double perovskite NbAlSr2O6, (111) biaxial strain, ε = +0.75%; HISS (remark: doubtful); direction-averaged hole mass mh (harmonic mean): 1.095 m0
C4H20B4Cl2N2O6 [P-1], at 3 GPa; HSE06+D3(BJ) (remark: doubtful); direction-averaged hole mass mh (harmonic mean): 4.671 m0
cotunnite HfO2 [Pnma], (001) biaxial strain, ε = -1.5%; GLLB-SC; direction-averaged hole mass mh (harmonic mean): 1.044 m0
C10H6O2 [P-1]; rVV10 (remark: doubtful); direction-averaged hole mass mh (harmonic mean): 1.596 m0
C50H48N6Se2 [P-1]; mBEEF; direction-averaged hole mass mh (harmonic mean): 2.701 m0
Ba2GaNbO6 [P4/mmm], -2.4% uniaxial strain along [100]; TASK (remark: doubtful); direction-averaged hole mass mh (harmonic mean): 1.481 m0
β-BeO; DFT-LDA; direction-averaged hole mass mh (harmonic mean): 1.201 m0
Sn2HfSrO6 [F-43m]; DFT (PBEsol) (remark: doubtful); direction-averaged hole mass mh (harmonic mean): 1.013 m0
Zn3Hg3Se4Te2 [Cm]; r2SCAN meta-GGA (remark: doubtful: the gap is so narrow that the bands may be inverted); direction-averaged hole mass mh (harmonic mean): 0.106 m0
spinel Ga2ZnO4 [Fd-3m], +1.6% strain along [001], no Poisson relaxation; HSE06 hybrid DFT (remark: doubtful); direction-averaged hole mass mh (harmonic mean): 1.488 m0
beta-acetonitrile (C2H3N); r2SCAN+D4 (remark: doubtful); direction-averaged hole mass mh (harmonic mean): 1.893 m0
SrPbPBr [R3m], +1% strain applied along the [1-100] axis; r2SCAN+rVV10; direction-averaged hole mass mh (harmonic mean): 0.821 m0; strain-induced change in total energy: 0.447 meV per atom; uniaxial stress (tension positive): 0.492 GPa
Ga2F3 [C2/m], at 16 GPa; DFT (PBEsol); direction-averaged hole mass mh (harmonic mean): 1.012 m0
NaCs2NF6 [Fm-3m], at 6 GPa; r2SCAN meta-GGA (remark: doubtful); direction-averaged hole mass mh (harmonic mean): 6.656 m0
LaAlSiO [P63mc]; DFT (PBEsol); direction-averaged hole mass mh (harmonic mean): 0.696 m0
CdSiN2 [I-42d]; r2SCAN meta-GGA; direction-averaged hole mass mh (harmonic mean): 1.032 m0